Calculated properties

LaCuSb2 (space group P4/nmm), (100) surface, 6.6 Å film; r2SCAN; WF: 4.10 eV
Ag1 Au2 (space group Immm, no. 71), (010) surface, 4.1-Å-thick slab; PBEsol; WF: 4.96 eV
titanium aluminide (space group P-3m1, no. 164), (10-10) surface, 7.7-Å-thick slab; PBEsol; WF: 4.02 eV
tantalum diselenide, substitutional Y on the Ta site (Y(Ta)) in a sheet, 8.33% Y substitution; PBE; WF: 5.49 eV